Simulation summary

AK13 gives MgPbAsP (space group I212121) (remark: doubtful) a mean electronic relative permittivity of 10.12 and a long-wavelength refractive index (mean over directions) of 3.180.
mBEEF gives Lu3P2Se (space group Immm, orthorhombic) a volume of 21.1 Å³ per atom.
HSE06 predicts that AlF6LiRb2 (space group P-3m1, trigonal) (-3% isotropic strain within the (11-20) plane) has a volume of 14.5 Å³ per atom.
PET-OMat-S (machine-learned potential) predicts that AsBr5Sn4 (space group C2/m, monoclinic) has an elastic Debye temperature of 112.7 K.
HSEsol predicts that As2La3Sb (space group P-3m1, trigonal) has a volume of 30.4 Å³ per atom.
HISS predicts that B2GeMgN4 (space group I-42m, tetragonal) (uniaxial strain ε = +1.2% along [100]) has a calculated band gap of 5.19 eV.
GGA-PBEsol predicts that As6GaHf4Pb (space group I-42m, tetragonal) has a density of 10.39 g/cm³, a mean distance to the nearest neighbour of 2.721 Å, a lattice constant a of 5.305 Å, a lattice constant c of 16.36 Å and a mean distance from the Ga site to its 8 nearest neighbours of 2.782 Å.
HSE06 predicts that GaPdSc (space group P-6m2, hexagonal) has a volume of 17.5 Å³ per atom.